Simulation summary

Calculations on Rb2Co3S4 (Fmmm, orthorhombic) with PBEsol yield an E_form of -0.73 eV/atom.

With PET-OMat-S (machine-learned potential), we obtain for RuFe3Si4 (R3, rhombohedral) an E_form of -0.52 eV/atom.

Calculations on Zn6SSe5 (P3m1) with vdW-DF-cx yield an E_form of -0.63 eV/atom.

With PBEsol, we obtain for Ca3TiCAs2 (P-6m2, hexagonal) (remark: doubtful: it includes the strain energy of another functional's geometry) an E_form of -0.38 eV/atom.

With PBE, we obtain for Y2SbTe2S (P-3m1, trigonal) an E_form of -1.04 eV/atom.

Calculations on V2OsB2 (P4/mnc, tetragonal) with PBE yield an E_form of -0.62 eV/atom.

Calculations on HfTaTi2Si4 (Pmmm) with r²SCAN (remark: doubtful: it includes the strain energy of another functional's geometry) yield an E_form of -0.41 eV/atom.

With PBE, we obtain for Sr2SnPbO6 (P4/mmm) an E_form of -1.85 eV/atom.

With PBE, we obtain for SnGe3O8 (C2) an E_form of -1.39 eV/atom.

With MACE-MPA-0 (machine-learned potential), we obtain for Cs3TaO8 (I-42m, tetragonal) an E_form of -1.62 eV/atom.

Calculations on TiMoRu3Ni3 (P4mm, tetragonal) with rSCAN (remark: doubtful: it includes the strain energy of another functional's geometry) yield an E_form of -0.19 eV/atom.

Calculations on Pd4S (P-421c) with SCAN (remark: doubtful: it includes the strain energy of another functional's geometry) yield an E_form of -0.21 eV/atom. Experiment gives Pd4S (P-421c) a formation enthalpy of -16.5 kcal/mol, or -0.143 eV/atom (298 K).

Calculations on Cs2SeBr6 (cesium hexabromoselenate) (Fm-3m, cubic) with SevenNet-0 (machine-learned potential) yield an E_form of -1.09 eV/atom.

With r²SCAN, we obtain for calcite-type scandium borate (R-3c, rhombohedral) an E_form of -3.28 eV/atom.

With r²SCAN, we obtain for rutile (titanium dioxide) (remark: doubtful: it includes the strain energy of another functional's geometry) an E_form of -3.36 eV/atom. In the lab, it shows a formation enthalpy of -218 kcal/mol, or -3.151 eV/atom (rutile, 298 K).

Calculations on MnFeCoNi9 (P4mm) with PBE yield an E_form of -0.06 eV/atom.

Calculations on MgAl2O4 (magnesium aluminate) (R3m, rhombohedral) with PBE+D3(BJ) (remark: doubtful: it includes the strain energy of another functional's geometry) yield an E_form of -2.97 eV/atom. Experiment gives MgAl2O4 (spinel, Fd-3m) a formation enthalpy of -2299.9 kJ/mol, or -3.4053 eV/atom.

With PBEsol, we obtain for Li2H2OTe (Pm, monoclinic) an E_form of -0.95 eV/atom.

Calculations on Zr2PtCu (P4/mmm, tetragonal) with SevenNet-l3i5 (machine-learned potential) yield an E_form of -0.54 eV/atom.

Calculations on Ba2AlAsSe6 (P4/mmm, tetragonal) with PW91 (remark: doubtful: it includes the strain energy of another functional's geometry) yield an E_form of -0.91 eV/atom.

Calculations on Mn2Co3Pt3 (Pmm2, orthorhombic) with PET-OMat-S (machine-learned potential) yield an E_form of -0.14 eV/atom.

With PBE, we obtain for B2 TiPt (Pm-3m, cubic) an E_form of -0.79 eV/atom.

With rev-vdW-DF2, we obtain for SnSSe (P3m1, trigonal) an E_form of -0.44 eV/atom.

Calculations on ordered ReS1.5Te0.5 (P3m1, trigonal) with rVV10 yield an E_form of -0.19 eV/atom.

With LDA, we obtain for MgSn2O4 (R3m, rhombohedral) an E_form of -1.96 eV/atom.

With PET-OMAD-S (machine-learned potential), we obtain for Ta4N5 (I4/m, tetragonal) an E_form of -1.30 eV/atom.

With r²SCAN, we obtain for Cu3NbTe2S2 (Cmm2) an E_form of -0.55 eV/atom.

Calculations on In6GaP5As2 (I4mm, tetragonal) with PET-OMat-S (machine-learned potential) yield an E_form of 0.00 eV/atom.

With PBE, we obtain for ZnGa2PbO6 (P-6m2, hexagonal) an E_form of -1.03 eV/atom.

With LDA, we obtain for InBPAs (P3m1, trigonal) an E_form of 0.15 eV/atom.

With PBE+D3(BJ), we obtain for InNbS2Se2 (P3m1, trigonal) an E_form of -0.53 eV/atom.

With PBEsol, we obtain for β-NiZn (Pm-3m, cubic) an E_form of -0.25 eV/atom.